Simulation summary

r2SCAN predicts that a Zn atom (bonded to 4 O; 3.30 Å from the defect) at interstitial H (charge -1; as a hydroxyl; nearest metals Ga at 2.4 Å, Ga at 2.5 Å, Zn at 2.8 Å, Ga at 2.8 Å and Zn at 3.3 Å) in amorphous oxide of Ga and Zn in the atomic ratio 1:2 (remark: not checked against measurements; a learned potential made the glass; it may ionize in a larger cell; metals trap two of the electrons, and in HSE06 such forms are almost never as stable as charge +1; includes a lasting rearrangement of the glass; without the cell's charged background, about 0.2 eV higher per unit of positive charge; with the core hole its sign may differ) has a ΔEB(Zn 1s, initial state) with respect to the pristine-film Zn average of -0.36 eV and an initial-state Zn 1s core-level binding energy shift relative to the same atom in the defect-free structure of -0.64 eV.